Calculated properties

Q: What does HSE06+D3(BJ) give for the Te_S defect (site 1 of 2) in SnPt3S4Se4 (P-3m1, #164) (on 1 of 16 sublattice sites) (remark: doubtful: it includes the strain energy of another functional's geometry)?
A: The substitution energy is 0.24 eV.

Q: What does PET-OMat-S (machine-learned potential) give for the As_Se defect (next to 1 Ti and 2 Zr) in ordered Zr0.5Ti0.5Se2 (P2/m, #10) (on 1 of 16 sublattice sites) (remark: doubtful: it includes the strain energy of another functional's geometry)?
A: The substitution energy is 1.75 eV.

Task: estimate the r²SCAN+SOC result for Ge substituting for Sb in In4As3Sb (P1) (1 in 4) (remark: doubtful: it includes the strain energy of another functional's geometry).
Answer: substitution energy 0.96 eV

Q: What does r²SCAN+SOC give for Mg substituting for Sc (site 2 of 3) in Sc5PtAu4 (P4/mmm) (1 in 20) (remark: doubtful: it includes the strain energy of another functional's geometry)?
A: The substitution energy is 0.40 eV.

Q: What does PBEsol give for the Hf_Cu defect in Au3Cu (Pm-3m, #221) (on 1 of 8 sublattice sites)?
A: The substitution energy is -1.39 eV.

Q: What does SevenNet-0 (machine-learned potential) give for the Ga_Co defect in Co2AlSi2 (P-3m1, #164) (on 1 of 12 sublattice sites)?
A: The substitution energy is 2.17 eV.

Q: What does optB88-vdW give for the Ti_Al defect in PdAl2 (Fm-3m, #225) (on 1 of 32 sublattice sites) (remark: doubtful: it includes the strain energy of another functional's geometry)?
A: The substitution energy is 0.81 eV.

Task: estimate the SCAN+rVV10 result for the Ga_Zn defect (site 1 of 3) in Sr4Zn3Si (Pmm2, #25) (on 1 of 12 sublattice sites) (remark: doubtful: it includes the strain energy of another functional's geometry).
Answer: substitution energy -0.49 eV